crystal & case & method & remark & gallium-71 quadrupolar coupling C_Q [MHz] & electric field gradient asymmetry parameter \\
\hline
amorphous Ga2O3 & Ga atom (bonded to 5 O; 3.04 Å from the defect) at an O vacancy (charge +2; the missing O was bonded to 3 Ga; nearest metals Ga at 2.4 Å, Ga at 2.7 Å, Ga at 2.8 Å, Ga at 3.0 Å and Ga at 3.0 Å) & r²SCAN & such values missed their lab check; a learned potential made the glass & -17.8 & 0.40 \\